Simulation summary

- YHBrI [P6$_3$mc, hexagonal], ultrathin sheet, layer count 1: rVV10 (remark: doubtful) ionisation energy 6.15 eV
- SnZnTe$_2$ [P6$_3$mc, hexagonal], ultrathin sheet, 2-layer slab: optB86b-vdW (remark: doubtful) ionisation energy 5.76 eV
- FeSbSe [P21/c], (010) surface, 9.0 Å film: HSE ionisation energy 4.63 eV
- BaAg$_2$HfSe$_4$(001) [I222, orthorhombic], thickness t = 4.2 Å: GGA-PBEsol ionisation energy 5.74 eV
- TiSiO$_4$(010) [Cmmm, orthorhombic], thickness t = 9.4 Å: r²SCAN ionisation energy 7.64 eV
- Fr$_2$Te$_3$(110) [Cmc2$_1$, orthorhombic], thickness t = 13.9 Å: r²SCAN ionisation energy 4.05 eV
- NbSe2Cl2 [P-1], sheet, 2 layers: HSE12s ionisation energy 5.92 eV
- EuH2 [Pnma], (001) surface, 10.4 Å film: HSE ionisation energy 2.65 eV
- GeRhTe3, sheet: HSE ionisation energy 5.26 eV
- GaAl$_3$PSb$_3$(11$\bar{2}$0) [R3m, rhombohedral], thickness t = 10.6 Å: GGA-PBEsol ionisation energy 4.92 eV
- monoclinic ZnLiNaSe2 [#12], (001) slab, 7.9 Å film: HSE ionisation energy 5.09 eV
- MgCdZn$_2$Se$_4$(010) [Cm, monoclinic], thickness t = 8.2 Å: LDA ionisation energy 5.91 eV
- EuZnSbF [P4/nmm], (101) surface, 7.7 Å film: GGA-PBEsol ionisation energy 3.56 eV
- RbGeF$_2$Cl(010) [P2$_1$/m, monoclinic], thickness t = 9.0 Å: HSE ionisation energy 6.53 eV
- K5H3F2 [C2/m], (110) surface, 14.6 Å film: LDA ionisation energy 3.68 eV
- Sb$_2$Te$_5$ [C2/m, monoclinic], ultrathin sheet, layer count 1: HSE06+D3(BJ) ionisation energy 5.51 eV
- La$_2$O$_3$(0001) [R$\bar{3}$c, rhombohedral], thickness t = 10.3 Å: optB86b-vdW ionisation energy 3.09 eV
- ordered CdS$_{0.5}$Te$_{0.5}$(11$\bar{2}$0) [R3m, rhombohedral], thickness t = 4.4 Å: GGA-PBEsol ionisation energy 5.65 eV
- Cs2TlCl5 [I4mm], (100) surface, 11.6 Å film: HISS+SOC ionisation energy 8.39 eV
- CdI$_2$, point defect Ag$_\text{Cd}$ in a sheet, 1/12 substitution: HSE ionisation energy 6.61 eV
- SrAgTeF(100) [P4/nmm, tetragonal], thickness t = 6.4 Å: GGA-PBEsol ionisation energy 3.24 eV
- CaMgSi$_2$P$_4$(100) [I$\bar{4}$, tetragonal], thickness t = 9.5 Å: HSE ionisation energy 5.76 eV
- Li$_2$CaAg$_2$As$_2$(10$\bar{1}$1) [R$\bar{3}$m, rhombohedral], thickness t = 11.2 Å: HISS ionisation energy 3.85 eV
- AgBSe$_2$, slab model of the (110) surface, thickness t ≈ 8 Å (ordered-cell indices), S substitution at the outermost Se sites: sX-LDA ionisation energy 6.22 eV